Ge replacing Hf near the interface of an amorphous HfO2 layer on amorphous SiO2, 0.1 Å into the amorphous HfO2 from interface 2, at a site bonded to 7 O
functional: HSE06 hybrid DFT
remark: one site in one model; shallow levels aren't counted; includes a wider rearrangement of the stack
stable charge with the Fermi level at the VBM of amorphous HfO2: 2 e
stable charge with the Fermi level at the CBM of amorphous HfO2: -2 e